With LDA, we obtain for a 6-layer stack of MoS2 in AbA BcB CaC BcB CaC AbA stacking (sites lettered from the bottom, anions in capitals) (remark: not checked against measurements; the LDA lacks long-range dispersion) an areal binding energy per interlayer interface of 12.56 meV/Å^2. Calculations on a 4-layer stack of GaS in AbbA CaaC BccB CbbC stacking (sites lettered from the bottom, anions in capitals) with r2SCAN+rVV10 (remark: not checked against measurements) yield an areal binding energy per interlayer interface of 15.58 meV/Å^2, an out-of-plane potential difference (top minus bottom, in vacuum) of 20.8 mV and a 2D electric polarization along the upward surface normal of 0.184 pC/m.